Simulation summary

Formula & Symmetry & System & Functional & Remark & Result \\
\hline
In$_{6}$ZnSiN$_{8}$ & #111 & Sn incorporated on the Si sublattice, 1 in 4 & SOGGA & doubtful: it includes the strain energy of another functional's geometry & substitutional energy 2.76 eV \\
Al$_{4}$Mo(001) surface & #87 & 10.5 Å film & r2SCAN+SOC & - & DOS near E$_{F}$ (about ±0.2 eV) 0.446 states/eV per atom \\
SnSe2 & - & sheet & rSCAN & - & computed energy band gap 1.12 eV \\
Pd$_{6}$Ca$_{2}$As$_{3}$(10$\bar{1}$0) surface & #189 & 6.3 Å film & DFT-HSE06 & - & computed energy band gap 0.00 eV \\